Computed values

DFT-HSE06 predicts that Hf2N (dihafnium nitride) (P42/mnm) has a calculated band gap of 0.00 eV.

RPBE gives AlMgSi (Pnma) (remark: −0.63 eV and −0.37 eV on other faces) a DFT-RPBE adsorption energy E_ads of N of -0.91 eV.

DFT-r2SCAN gives ScFe6Al6 (Immm) a modulus of rigidity (G) of 89 GPa and a Young's modulus E of 217 GPa.

the study of a defect in HSE06 (with r2SCAN's lattice and size correction) gives a Br-for-O substitution in Al2O6W (P-31m) a depth of the defect donor level from the conduction band edge (HSE06 hybrid functional) of 0.80 eV and a distance of the deepest charge transition level from the closer band edge, calculated with HSE06 of 0.80 eV.

r2SCAN+rVV10 predicts that GaNV2 MAX phase(10-12) has a surface energy per unit area of 2.10 J m-2.

r2SCAN+rVV10 gives OSc2(0001) (R-3m) a workfunction of 4.01 eV.

DFT-r2SCAN predicts that Pd2As (P-62m) has a calculated density of 10.18 g cm⁻³, a signed distance to the hull of all other phases (positive above) of 14 meV atom⁻¹, a cohesive energy per atom of 4.05 eV atom⁻¹ and a density of states at the Fermi energy of 0.54 per eV per atom. When Pd2As (P-62m) is measured, the density is 10.44 g/cm³ (β, Fe2P type (C22), X-ray density).

DFT-r2SCAN gives Ga4InRh5 (P4/mmm) a bulk elastic modulus of 198 GPa.

DFT-PBEsol predicts that InV7 (I4/mmm) has a bulk elastic modulus of 178 GPa.

DFT-r2SCAN predicts that the (110) surface of Al3Si (Pm-3m) has a workfunction of 4.22 eV.

r2SCAN+rVV10 predicts that BiInTe (Pnma) has a calculated density of 7.23 g cm⁻³, a signed distance to the hull of all other phases (positive above) of -13 meV atom⁻¹ and a cohesive energy per atom of 2.87 eV atom⁻¹.

DFT-r2SCAN predicts that Cd2GeO4 (cadmium orthogermanate) (Pnma) has a modulus of rigidity (G) of 16 GPa and a Young's modulus E of 43 GPa.